Calculated properties

ordered Ga0.5Al0.5P0.25As0.75 in Cm, +2% [100] uniaxial strain by r2SCAN meta-GGA (remark: doubtful) -> effective mass of electrons 0.11 m0
MgO6Zn5 in C222, +1.5% [001] uniaxial strain by r2SCAN+rVV10 -> effective mass of electrons 0.22 m0
ordered ZnGa0.5Al1.5O4 in Cm, (100) biaxial strain, ε = +0.8% by DFT (PBEsol) -> effective mass of electrons 0.29 m0
GeO6Si2 in C222, (001) biaxial strain, ε∥ = +2%, ε⊥ = 0 by GLLB-SC -> effective mass of electrons 0.59 m0
Al2LaO6Sc in Imm2 by mBJ -> effective mass of electrons 4.48 m0
alpha-Si3N4 in P31c, -1.5% uniaxial strain along [11-20] by GFN1-xTB (tight binding) -> effective mass of electrons 0.90 m0; vs lab value: Si3N4 (amorphous): electron mass = 0.5 m_e (film, approximate value)
PbSiCTe in R3m, at 2 GPa by r2SCAN meta-GGA (remark: doubtful: the gap is so narrow that the bands may be inverted) -> effective mass of electrons 0.27 m0
ordered In0.5Al0.5N in P-6m2, at p = 16 GPa by SCAN -> effective mass of electrons 0.19 m0
Cs2GeSe3 in C2/m by DFT (PBEsol) -> effective mass of electrons 1.35 m0
indium monosulfide, two-dimensional crystal, biaxially strained in plane by -0.5% by r2SCAN meta-GGA -> effective mass of electrons 0.38 m0
ordered Sc0.5In0.5N in P2/m by DFT (PBEsol) -> effective mass of electrons 0.31 m0
ordered W0.25Mo0.75SSe in Cm by GFN1-xTB (tight binding) -> effective mass of electrons 0.90 m0